cubic IrCoMo6 in Pm-3 was studied in DFT (PBE), where its enthalpy of formation equals -0.01 eV per atom.
a (10-10)-oriented trigonal Ge3Sn surface in P-3m1 (H-terminated 3.6 Å slab) was studied in DFT (PBE), where its electron affinity χ equals 3.60 eV.